Calculated properties

HSEsol gives AlSb (space group F-43m) a calculated least direct gap of 2.37 eV, a calculated band gap with spin-orbit coupling of 1.45 eV, a density of 4.29 g/cm³ and an energy above competing phases of -262 meV/atom. Experimentally, it has a smallest direct gap of 2.22 eV (300 K), a band gap of 1.6 eV (300 K) and a density of 4.26 g/cm³ (300 K).